Calculated properties

| formula | functional | log₁₀ of the valence-band hole concentration in cm⁻³ | thermal ionisation energy of the acceptor [eV] | log₁₀(solubility/cm⁻³) | supersaturation (μ − μ$_{sat}$) [eV] |
|---|---|---|---|---|---|
| CdTe grown at 600 °C (anion share 0.9) with Ag at a doping level of 10^17 cm⁻³ | VASP (PBEsol with hybrid band edges) | 16.79 | 0.0983 | 19.66 | -0.488 |